compound	space group	system	theory	remark	lowest optical phonon at the zone centre (negative if imaginary) [cm⁻¹]
trigonal CaMg2As2	P-3m1, trigonal	(0001) in-plane biaxial strain of -0.8%	PBE+D4	doubtful: the cell isn't fully relaxed	104.9